At the r2SCAN+rVV10 level, the reaction PH2C(CH3)3(g) → PHC(CH3)3* + H* (dissociative adsorption; PHC(CH3)3 goes to the Ga atom and H to the Sb atom) at two bonded surface atoms (bare Ga and bare Sb) on clean (110) face of GaSb (1.58 nm² slab cell) shows a transition-state interatomic distance of the P–Ga bond made in the reaction of 2.37 Å, a transition-state interatomic distance of the H–Sb bond made in the reaction of 1.87 Å, a R(P-H) in the transition-state geometry, bond broken of 1.96 Å and a minimum possible magnitude of the imaginary frequency at the saddle point of 674 cm^-1.